At the PBE0-D3(BJ) level, the gas-phase reaction YCp3(PH3) → YCp3 + PH3 shows a Y-P distance to the leaving ligand in the reactant of 2.865 Å, a total Wiberg-Mayer bond order to the leaving ligand of 0.45, a relaxed force constant of the bond that breaks of 54 N/m, a Bader charge on the leaving ligand in the reactant of 0.02 e and an electronic dissociation energy to unrelaxed fragments of 70 kJ/mol.